DFT results

When HfTiZr2O8 in P-1 is calculated with MACE-MPA-0 (machine-learned potential) (remark: doubtful: the cell and its end members may not have kept one structure), the mixing enthalpy with respect to P21/c HfZrO$_{4}$ and P21/c TiZrO$_{4}$ is 8.732 meV per atom.